DFT results

PBEsol+D3 gives CuPt-ordered InAs$_{0.5}$Sb$_{0.5}$ (11-20) (6.7 Å film) an ionization energy of 4.68 eV.

DFT-PBEsol gives the (010) surface of KHS [P21/m] (7.3 Å film) an ionization energy of 4.81 eV.

DFT-r2SCAN predicts that a two-dimensional crystal of monoclinic ordered W$_{0.5}$Mo$_{0.5}$Te$_2$ [No. 8] (2 layers) (remark: doubtful) has an ionization energy of 4.95 eV.

DFT-PBE predicts that monoclinic ordered Mg$_{0.25}$Cd$_{0.25}$Zn$_{0.5}$O (010) [No. 8] (8.4 Å film) has an ionization energy of 5.80 eV.

DFT-PBE predicts that orthorhombic CdHgZnTe$_3$ (010) [No. 44] (4.6 Å film) has an ionization energy of 5.23 eV.

PBE+D3(BJ) gives a two-dimensional crystal of trigonal SnSSe [No. 156] (3 layers) (remark: doubtful) an ionization energy of 5.90 eV.

DFT-PBEsol gives hexagonal NaSrP (10-10) [No. 189] (13.3 Å film) an ionization energy of 2.70 eV.

DFT-PBEsol gives a two-dimensional crystal of ordered W$_{0.5}$Mo$_{0.5}$Se$_{0.75}$S$_{0.25}$Te (remark: doubtful) an ionization energy of 5.58 eV.